First-principles data

compound & case & theory & remark & reaction energy of ligand uptake [eV] \\
\hline
clean In$_2$O$_3$(111), bixbyite (D5_3) structure & reaction InCl3* + NMe3(g) → InCl3(NMe3)* at a top In atom (originally bonded to 5 O), 1.78 nm² cell & r2SCAN+rVV10 & not checked against measurements; a state may be metastable; the last uptake includes an O atom's return to its site & -0.89 \\
chlorinated monoclinic HfO$_2$($\bar{1}$11) surface at a Cl coverage of 9.2 nm⁻² & reaction Hf(NH3)* + NH3(g) → Hf(NH3)2* at a top Hf atom (originally bonded to 4 O and 3 Cl), 1.31 nm² cell & RPBE//r2SCAN+rVV10 & not checked against measurements; includes the strain of a crowded layer; may include a rearrangement of the surface & -0.33 \\